Simulation summary

| crystal | symmetry | system | functional | remark | Griffith work of fracture after relaxation (both fracture surfaces together) [J m-2] |
|---|---|---|---|---|---|
| Cu | No. 225 | brittle cleavage along a (100) sheet of Ti solutes occupying Cu lattice sites, 3.92 Ti atoms/nm² (1 per 4 primitive surface cells), charge-neutral supercell, cleaved between atomic layers 1.79 Å apart | r2SCAN+rVV10 on r2SCAN geometries | not checked against measurements | 4.08 |